Simulation summary

compound & space group & system & method & remark & result \\
\hline
phosphorus substituted on the Cu sublattice at the symmetric (101)[010] tilt grain boundary in θ-CuAl$_{2}$ & - & boundary loaded with 1.08 solute atoms per nm² & LAK + Landauer transport & the same calculation in r2SCAN missed its lab check on pure metals' clean boundaries; a lower structure of the clean boundary exists; the solute hardly binds there; the solute's site lies off the boundary plane; may not be converged & additional specific resistance due to the solute 0.159 fΩ m²; RA 0.836 fΩ m²; electron reflection coefficient R (mean) 44.4 %; G/A (Landauer) 0.5319 ×10¹⁵ S/m² \\
Ru on W(110)-supported pseudomorphic bilayer Ag (one adatom) & - & - & r2SCAN+rVV10 & not checked against measurements; the adatom is partly embedded, or the surface buckles under it; probably depends on the cell's size; the added element's arrangement is assumed & surface migration energy by the hopping mechanism, easiest direction 0.340 eV \\
bare Ru(0001) & - & C atom (bonded to H and 2 C, and to 2 Ru of the surface; one of 2 alike) of intact adsorbed RuCp2, coverage 0.99 per nm² & r2SCAN+rVV10 & partly dissociated, with a bond stretched by over 18%; at best metastable, as a reacted form is lower & C–H bond length 1.16 Å; smallest bond length d(C–C) 1.48 Å; largest bond length d(C–C) 1.49 Å; d$_{min}$(C_ads–Ru_surf) 2.14 Å; longest C–Ru(surf) bond length 2.35 Å; height along the surface normal, measured from the adsorbate-free slab's topmost heavy atom 1.9 Å \\
layered hexagonal phase of GaN with an yttrium cation fraction of 33.3%, constrained to stay flat & - & film constrained in plane to the (0001) net of the wurtzite phase, equibiaxial strain 0%, alloy modeled by one Ga$_{32}$Y$_{16}$N$_{48}$ SQS & GGA-PBEsol & not checked against measurements & energy relative to the wurtzite film 306.6 meV per formula unit \\
gaseous ZnCl(NCMe) & - & name: (acetonitrile)chlorozinc & ωB97M-V//ωB97X-D3(BJ) & not checked against measurements & AEA (anion consists of loosely bound fragments) 2.24 eV \\
Si$_{3}$Ge in the P-4m2 structure with 1.56% substitution of Ge by B (1.9×10²⁰ cm⁻³) & - & long-range-ordered alloy, regularly spaced neutral dopants, constrained to the pristine r2SCAN cell, no SO coupling & TASK on r2SCAN geometries & not checked against measurements & distance of E$_{F}$ below the VB edge (undoped host, equal number of holes, jellium countercharge) 0.138 eV \\
amorphous sp² network of BN & - & one Cl2 molecule, at the minimum-energy site of one simulation cell, centre 3.2 Å from the closest atom of the guest-free glass, closest contact Cl···N = 2.85 Å & r2SCAN on r2SCAN+rVV10 geometries & not checked against measurements; the glass is a bond-switching model; for the intact gas, which may also react with the glass & E(host + dissolved gas) − E(host) − E(free gas) -0.29 eV \\
amorphous In-Ga-Zn oxide (In:Ga:Zn = 1:3:6) & - & O atom (bonded to 1 Ga and 3 Zn; 3.56 Å from the defect) at interstitial H (charge +1; as a hydroxyl; nearest metals Ga at 2.4 Å, Zn at 2.4 Å, Ga at 2.6 Å, In at 2.9 Å and Ga at 3.1 Å) & r²SCAN & such values missed their lab check; a learned potential made the glass & ¹⁷O quadrupole coupling constant (C_Q) -2.15 MHz; asymmetry parameter of the nuclear quadrupole interaction 0.79 \\
H-terminated Si(001)-(2×1) except at the reaction site & - & reaction SiH2Cl* → SiH* + HCl(g) (elimination from an adsorbed fragment; the group's Cl leaves with one of its own H atoms) at the two atoms of one dimer (Si-SiH2Cl and Si-H), A = 2.36 nm² per surface cell & HSE06-D3(BJ)//r2SCAN+rVV10 & not checked against measurements & barrier height with respect to the start of the path 2.91 eV; backward barrier from the adsorbed products 0.38 eV \\
Gd-substituted polar orthorhombic Hf$_{0.5}$Zr$_{0.5}$O$_{2}$ with Gd on 6.25% of cation sites and 1.56% of the O sites vacant to compensate it & - & coherently strained (001) film, +3% biaxial, disorder represented by one Hf$_{15}$Zr$_{15}$Gd$_{2}$O$_{63}$ quasirandom cell, single ferroelectric domain, 1-axis long, 3-axis parallel to the fluorite-referenced polarization & GGA-PBEsol & not checked against measurements & d$_{33}$,f along the film normal -8.34 pm/V \\
BPSG oxide with atomic ratios B/Si = 3/14 and P/Si = 2/14 (simulation cell Si$_{28}$B$_{6}$P$_{4}$O$_{75}$) & - & reaction Si-O + NH3 → Si-NH2 + H-O of one molecule with one Si-O bond, scission of a representative 1.64 Å bond, with 4 O around the attacked silicon and 2 Si subtending 128° at the leaving oxygen & r2SCAN+rVV10 & this method missed its lab check on reaction energies; the glass is a bond-switching model & E(product) − E(empty glass) − E(free molecule) 0.71 eV \\
(001) surface of non-polar orthorhombic (Pbcn) Hf0.5Zr0.5O2 & - & bare, lowest termination found & r2SCAN+rVV10 & not checked against measurements & surface energy 1.94 J/m² \\
gas-phase reaction BH2Ph → BH + C6H6 & - & - & transition-state theory on r2SCAN-D4//PBE0-D3(BJ) & not checked against measurements; the saddle lies below the separated products; the program warned about an electronic state & log10 of the high-pressure-limit unimolecular rate constant k∞ in s⁻¹ at 200 °C -29.6; log10 of the high-pressure-limit unimolecular rate constant k∞ in s⁻¹ at 300 °C -21.9; log10 of the high-pressure-limit unimolecular rate constant k∞ in s⁻¹ at 400 °C -16.5 \\
non-crystalline In–Ga–Zn oxide with [In]:[Ga]:[Zn] = 1:4:1 & - & Ga atom (with a share of the trapped electrons; neighbours O at 1.94, 2.01, 2.06 and 2.10 Å; nearest metal Ga at 2.44 Å; 1.48 Å from the defect) at an O vacancy holding one H (charge -1; as H on metal; the missing O was bonded to 3 Ga; nearest metals Ga at 1.5 Å, Ga at 1.6 Å, Ga at 2.1 Å, Ga at 2.7 Å and Ga at 3.4 Å) & LAK ΔSCF on r2SCAN geometries & not checked against measurements; a learned potential made the glass; metals trap two of the electrons, and in HSE06 such forms are almost never as stable as charge +1; without the cell's charged background, about 0.2 eV higher per unit of positive charge & Ga 2p core-level shift (CLS) from the mean Ga binding energy in the pristine film -0.66 eV \\
amorphous InGaZnO$_{4}$ quenched at 270 K/ps & - & O atom (bonded to 2 In, 1 Ga and 1 Zn at 1.97 to 2.36 Å), non-defective cell, melt-quench realization 7 & r2SCAN with semicore states & such values missed their lab check; a learned potential made the glass & ¹⁷O quadrupole coupling constant (C_Q) -1.69 MHz \\
a-In-Ga-Zn-O (In:Ga:Zn = 4:2:3) containing an H_i defect & - & per-site values, averaged & HSE & a learned potential made the glass; not checked against measurements; the RPA puts such levels lower in energy; some of its traps are shallow in r2SCAN, and may ionise in a larger cell & transition level ε(-/+) measured down from the CBM -0.78 eV; (+1/-1) charge transition level below the conduction band minimum, after any downhill hop in each charge state -0.80 eV \\
the aqueous cleavage of the Ga-O bond of [Ga(OH)3-OSi(OH)3]⁻ (a cluster model of a silicate of Ga) by water & - & 3 further explicit waters, in pure water, hydrolysis & B3LYP-D4/C-PCM & this method missed its lab check; the metal has fewer neighbors than in many solids, so may react far more easily than its film; the metal may hold too few waters; ωB97M-V's barriers on metals are below measured ones; forms with a further bridge, which can be much lower, were left out & increase in Gibbs energy at 25 °C across the pair of points setting the barrier in ωB97M-V 72.7 kJ mol⁻¹ \\
wz-GaN:Zn,Nb with 33.3% Zn and 16.7% Nb as percentages of all cation sites & - & zero pressure, one Ga$_{24}$Zn$_{16}$Nb$_{8}$N$_{48}$ SQS & r2SCAN+rVV10 & - & mean net Bader charge of Ga 1.66 e; mean net Bader charge of Nb 2.35 e; mean net Bader charge of Zn 1.12 e; mean net Bader charge of N -1.59 e \\
gaseous Rh(thd)⁻ & - & doublet, anion of: (2,2,6,6-tetramethyl-3,5-heptanedionato)rhodium & ωB97M-V//ωB97X-D3(BJ) & a ground state's spin is unsure; spin-contaminated & quartet-state electronic energy with respect to the doublet state 0.08 eV \\
cassiterite (SnO$_{2}$) & - & magnesium incorporated on the tin sublattice, spin-1/2 center with charge -1, near-Cs symmetry & DD-PBE0 on HSE06 geometries & - & sum of Mg atomic spin populations 0.00 electrons; sum of O atomic spin populations 1.02 electrons; sum of Sn atomic spin populations -0.01 electrons \\
tetragonal MoSi$_{2}$ & I4/mmm & freestanding 0.59 nm (101) film, 6 atomic planes, both surfaces ending in Si 0.99 Å above the adjacent Mo plane as cut, ordered Cl overlayer adsorbed on the upper surface at 7.4 atoms nm⁻², current in the [010] direction at 300 K, from atomic-sphere projections & r²SCAN & the adsorbed atoms are so close that they probably repel and overlap & fraction of the ballistic conductance carried by the adsorbed Cl atoms 1.0 %; proportion of the total ballistic conductance G$_{bal}$ in atomic plane 1 from the top (a plane of silicon) 1.7 %; proportion of the total ballistic conductance G$_{bal}$ in atomic plane 2 from the top (a plane of molybdenum) 30.7 %; proportion of the total ballistic conductance G$_{bal}$ in atomic plane 3 from the top (a plane of silicon) 2.5 %; proportion of the total ballistic conductance G$_{bal}$ in atomic plane 4 from the top (a plane of silicon) 2.5 %; proportion of the total ballistic conductance G$_{bal}$ in atomic plane 5 from the top (a plane of molybdenum) 50.9 % \\
Si0.5Ge0.5(100), with OH on each dimer's Si and H on its Ge, on alternate sides of the row & - & C atom (in CO2; bonded to 2 O, and to Ge of the surface) of reacted CO2 (inserted into a surface Ge-Si bond), coverage 0.82 per nm² & r2SCAN+rVV10 & one random arrangement of the alloy; other products may be lower & shortest C-O bond distance 1.21 Å; largest bonded C–O distance 1.35 Å; C–Ge bond length to the surface 2.00 Å; height along the surface normal, measured from the adsorbate-free slab's topmost heavy atom -0.2 Å \\
TiSi & Pnma & C trapped at a vacancy of Ti, C next to 2 Si and 3 Ti, including the vacancy's formation, C taken from diamond, removed Ti referred to the pure element & r²SCAN & not checked against measurements & dissolution energy neglecting zero-point vibrations 4.57 eV \\
beta-Ga$_{2}$O$_{3}$ & - & vacancy–magnesium complex ($\mathrm{V_{O}}$–$\mathrm{Mg_{Ga}}$), charge -1, on the O site with 3 Ga at 1.84 to 1.94 Å and the Ga site with 6 O at 1.94 to 2.07 Å, atom: O with 2 Ga at 1.81 to 1.91 Å and 1 Mg at 1.97 Å, 2.0 Å from the defect & HSE06 ΔSCF on r2SCAN geometries & such values missed their lab check & O 1s core-level shift relative to the same site in the perfect crystal -0.80 eV; O 1s XPS chemical shift vs. the mean of all oxygen sites in the defect-free crystal -1.03 eV \\